Within r2SCAN meta-GGA, a neutral W vacancy in Nb2WSi6 [C222] (36-atom cell) is found to have an average outward breathing displacement of the defect's nearest neighbours of -0.074 Å and a greatest distance moved by any host atom of 0.142 Å. A V_Ni^0 center in TiNiSi4 [C2/m, no. 12] (36-atom host supercell, chemical potentials taken from the elemental phases) was studied in BEEF-vdW (remark: doubtful: it includes the strain energy of another functional's geometry), where its formation enthalpy equals 1.80 eV. Within DFT (PBEsol), a RuNi4(110) slab [I4/m, no. 87] (d_slab = 7.9 Å) is found to have a work function φ of 4.72 eV. Hf2Ti4SiGeO16 [Immm, no. 71] was studied in r2SCAN meta-GGA, where its average electron effective mass equals 1.52 m_0. Sc2Sn3Bi [I4_1/amd, no. 141] was studied in r2SCAN meta-GGA, where its mean density of states in a window of roughly ±0.4 eV centred on E_F equals 0.441 states/eV per atom. Within HSE06 hybrid DFT, a (100) film of Pd7Ni5 (thickness: approx. 11 Å) is found to have a calculated energy band gap of 0.00 eV. Within r2SCAN meta-GGA, a neutral Co interstitial in UCoGa5 [P4/mmm] (28-atom cell) (remark: doubtful) is found to have a net spin magnetisation per cell of 10.43 Bohr magnetons. a LaRhNiSnAs(101) slab [P4/nmm, no. 129] (d_slab = 11.9 Å) was studied in r2SCAN meta-GGA, where its mean distance to the closest neighbouring atom equals 2.549 Å, its film thickness (nucleus to nucleus) equals 10.85 Å and its separation of the closest pair of atoms equals 2.316 Å. Cu11Ga3 [Pm, no. 6] was studied in HSE12s, where its mean density of states in a window of roughly ±0.4 eV centred on E_F equals 0.230 states/eV per atom. Within HSE06 hybrid DFT, a sheet of In2PbF4 [I4/mmm, no. 139] (1-layer) is found to have a calculated energy band gap of 3.35 eV. A sheet of TaMoS3Se [Cm, no. 8] (3 layers thick) was studied in r2SCAN meta-GGA (remark: doubtful), where its work function φ equals 5.94 eV. A Si_Ga center (site 3 of 4) in InGa4N5 [Cm, no. 8] (1 out of 12) was studied in r2SCAN meta-GGA, where its a equals 10.77 Å, its b lattice parameter equals 3.234 Å, its cell length c equals 7.957 Å, its mean dopant-site bond length (CN = 4) equals 1.783 Å and its relative variation of the volume per atom equals -0.503 %.